{"formula": "tetragonal Pt3NbCa2Ge4", "sg": "P-4m2", "case": "neutral Pt(Ge) (site 2 of 3), 30 atoms per supercell, pure elements as reference", "xc": "HSE06", "remark": "doubtful: it includes the strain energy of another functional's geometry", "defect formation enthalpy ΔH_f [eV]": 0.52}
{"formula": "tetragonal Bi2AuPd5", "sg": "I4/mmm", "xc": "PBEsol", "remark": "doubtful", "mean density of states in a window of roughly ±0.4 eV centred on E_F [states/eV per atom]": 0.738}
{"formula": "rhombohedral CuNiCa2", "sg": "R3m", "case": "(11-20) surface plane, 4.0 Å thick layer", "xc": "r2SCAN", "mean NN distance [Å]": 2.498, "film thickness measured between the outermost atomic centers [Å]": 2.508, "minimum distance between any two atoms [Å]": 2.270}
{"formula": "rhombohedral GaPt3Sc4", "sg": "R-3m", "case": "(11-20) surface plane, 11.6 Å thick layer", "xc": "HSE06", "mean density of states in a window of roughly ±0.2 eV centred on E_F [states/eV per atom]": 0.447}
{"formula": "orthorhombic iridium(IV) fluoride", "sg": "Fdd2", "case": "(100) surface plane, 11.7 Å thick layer", "xc": "HISS", "largest atomic spin magnetic moment [Bohr magnetons]": 1.702}
{"formula": "cubic potassium metatantalate", "sg": "Pm-3m", "case": "Cl(O), 1-in-24 replacement", "xc": "HSE06", "remark": "doubtful: it includes the strain energy of another functional's geometry", "substitution energy E_sub [eV]": 4.44}
{"formula": "Sn3PdBa", "case": "(100) film, ~10 Å thick, outermost Pd replaced by Ni", "xc": "r2SCAN", "remark": "doubtful", "mean density of states in a window of roughly ±0.2 eV centred on E_F [states/eV per atom]": 0.501}
{"formula": "Cu4Al2InBS8", "sg": "C2", "xc": "B3PW91", "photon energy at which the absorption coefficient reaches 10 μm⁻¹ [eV]": 3.852, "reflectance (589 nm) [%]": 19.05, "RI at 589 nm": 2.549, "imaginary refractive index (589 nm)": 0.000, "RI at 193 nm": 2.552, "imaginary refractive index (193 nm)": 1.065}